Computed values

formula, method, remark, result
"glassy As-Se-Ge-Te (28 at.% Se, 26 at.% Ge and 18 at.% Te, balance As)", r²SCAN+rVV10, a learned potential made the glass, density ρ 4.836 g/cm^3; Young's modulus of elasticity 23.873 GPa; mean coordination number ⟨r⟩ 2.797; avg. bond length 2.497 Å; formation energy per atom -0.023 eV atom⁻¹
glassy Si21.7La9.9Sr7.9O49N11.5, a learned potential, -, density ρ 4.114 g/cm^3; atomic number density ρ_0 68.389 atoms/nm³; mean coordination of the cations 5.416
glassy Zr-doped SiO2 (7 cation % Zr), r²SCAN+rVV10, a learned potential made the glass, density ρ 2.414 g/cm^3; Young's modulus of elasticity 66.239 GPa; average cation coordination 4.065; avg. bond length 1.652 Å; formation energy per atom -2.996 eV atom⁻¹
amorphous In54Ga46 oxide, r²SCAN+rVV10, a learned potential made the glass, density ρ 6.261 g/cm^3; Young's modulus of elasticity 116.139 GPa; average cation coordination 5.192; avg. bond length 2.051 Å; formation energy per atom -1.887 eV atom⁻¹
glassy silicon calcium boron oxide (Si0.62Ca0.23B0.15O1.695), r²SCAN+rVV10, a learned potential made the glass, density ρ 2.453 g/cm^3; Young's modulus of elasticity 61.423 GPa; average cation coordination 4.309; avg. bond length 1.842 Å; formation energy per atom -3.000 eV atom⁻¹
glassy titanium zirconium tantalum oxide (Ti0.38Zr0.34Ta0.28O2.14), r²SCAN+rVV10, a learned potential made the glass, density ρ 5.69 g/cm^3
"melt-quenched amorphous Fe-P (19 at.% P, balance Fe)", r²SCAN, a learned potential made the glass, density ρ 7.157 g/cm^3; formation energy per atom -0.096 eV atom⁻¹
"melt-quenched amorphous Ni-B (27 at.% B, balance Ni)", r²SCAN, a learned potential made the glass, density ρ 8.216 g/cm^3; mean coordination number ⟨r⟩ 11.81; avg. bond length 2.341 Å; formation energy per atom -0.129 eV atom⁻¹
"glassy Te-Sb-Ge-Se (29 at.% Sb, 27 at.% Ge and 8 at.% Se, balance Te)", r²SCAN+rVV10, a learned potential made the glass, density ρ 5.631 g/cm^3; Young's modulus of elasticity 26.947 GPa; mean coordination number ⟨r⟩ 2.947; avg. bond length 2.737 Å; formation energy per atom 0.034 eV atom⁻¹
glassy Si25.1Mg17.5O36.7N20.7, r²SCAN+rVV10, a learned potential made the glass, density ρ 2.876 g/cm^3; Young's modulus of elasticity 144.026 GPa; average cation coordination 4.319; avg. bond length 1.858 Å; formation energy per atom -2.286 eV atom⁻¹
amorphous Zr67Ni26Al7, r²SCAN, a learned potential made the glass, density ρ 6.761 g/cm^3; mean coordination number ⟨r⟩ 12.377; avg. bond length 3.022 Å; formation energy per atom -0.191 eV atom⁻¹
"melt-quenched amorphous Co-Hf (16 at.% Hf, balance Co)", r²SCAN, a learned potential made the glass; some cells are partly ordered, density ρ 10.4 g/cm^3
"melt-quenched amorphous Zr-Cu-Al (37 at.% Cu and 7 at.% Al, balance Zr)", r²SCAN, a learned potential made the glass, density ρ 6.913 g/cm^3; mean coordination number ⟨r⟩ 12.257; avg. bond length 2.967 Å; formation energy per atom -0.083 eV atom⁻¹
"glassy Ge-Se-As (40 at.% Se and 17 at.% As, balance Ge)", r²SCAN+rVV10, a learned potential made the glass, density ρ 4.72 g/cm^3
glassy silicon calcium boron oxide (Si0.65Ca0.25B0.1O1.7), r²SCAN+rVV10, a learned potential made the glass, density ρ 2.545 g/cm^3; Young's modulus of elasticity 66.608 GPa; average cation coordination 4.417; avg. bond length 1.872 Å; formation energy per atom -3.030 eV atom⁻¹
glassy tin gallium indium zinc oxide (Sn0.38Ga0.26In0.2Zn0.16O1.61), r²SCAN+rVV10, a learned potential made the glass, density ρ 6.30 g/cm^3
"glassy Te-Se-Ge (35 at.% Se and 25 at.% Ge, balance Te)", r²SCAN+rVV10, a learned potential made the glass, density ρ 4.87 g/cm^3
glassy hafnium aluminum zirconium oxide (Hf0.53Al0.25Zr0.22O1.875), r²SCAN+rVV10, a learned potential made the glass, density ρ 7.30 g/cm^3
amorphous Ge32As10Te58, a learned potential, -, density ρ 5.243 g/cm^3; atomic number density ρ_0 30.145 atoms/nm³; average coordination 2.828
amorphous Hf84Ti10Ta6 oxide, r²SCAN+rVV10, a learned potential made the glass, density ρ 8.769 g/cm^3; Young's modulus of elasticity 136.090 GPa; average cation coordination 6.258; avg. bond length 2.082 Å; formation energy per atom -3.640 eV atom⁻¹
amorphous Ta56Ti44 oxide, r²SCAN+rVV10, a learned potential made the glass, density ρ 6.269 g/cm^3; Young's modulus of elasticity 97.187 GPa; average cation coordination 5.590; avg. bond length 1.943 Å; formation energy per atom -3.127 eV atom⁻¹
glassy Al20.1Si17.1O59.7N3.1, a learned potential, -, density ρ 2.589 g/cm^3; atomic number density ρ_0 77.126 atoms/nm³; mean coordination of the cations 4.168
"melt-quenched amorphous Ta-Ti-Zr (21 at.% Ti and 10 at.% Zr, balance Ta)", r²SCAN, a learned potential made the glass, density ρ 12.757 g/cm^3; mean coordination number ⟨r⟩ 12.64; avg. bond length 2.997 Å; formation energy per atom 0.167 eV atom⁻¹
glassy zirconium niobium hafnium oxide (Zr0.38Nb0.33Hf0.29O2.165), r²SCAN+rVV10, a learned potential made the glass, density ρ 6.24 g/cm^3
glassy silicon calcium oxide (Si0.71Ca0.29O1.71), r²SCAN+rVV10, a learned potential made the glass, density ρ 2.58 g/cm^3
"melt-quenched amorphous W-Si (24 at.% Si, balance W)", r²SCAN, a learned potential made the glass, density ρ 15.8 g/cm^3
glassy Ga-Ge-O (cation ratio Ga:Ge = 79:21), r²SCAN+rVV10, a learned potential made the glass, density ρ 4.997 g/cm^3; Young's modulus of elasticity 96.406 GPa; average cation coordination 4.605; avg. bond length 1.872 Å; formation energy per atom -1.921 eV atom⁻¹
a-Si0.92Zr0.08OxNy (N/(N+O) = 0.17), r²SCAN+rVV10, a learned potential made the glass, density ρ 2.74 g/cm^3
glassy lanthanum silicon hafnium barium oxide (La0.66Si0.15Hf0.13Ba0.06O1.61), r²SCAN+rVV10, a learned potential made the glass, density ρ 6.207 g/cm^3; Young's modulus of elasticity 85.505 GPa; average cation coordination 6.369; avg. bond length 2.383 Å; formation energy per atom -3.631 eV atom⁻¹
glassy Hf19.1Zr16.9O48N16, r²SCAN+rVV10, a learned potential made the glass, density ρ 7.769 g/cm^3; Young's modulus of elasticity 141.787 GPa; average cation coordination 6.176; avg. bond length 2.133 Å; formation energy per atom -3.141 eV atom⁻¹
glassy (Hf0.75Ti0.25)O2, r²SCAN+rVV10, a learned potential made the glass, density ρ 8.21 g/cm^3
amorphous Si79Mg21 oxynitride with 8% N, a learned potential, -, density ρ 2.426 g/cm^3; atomic number density ρ_0 72.861 atoms/nm³; mean coordination of the cations 4.119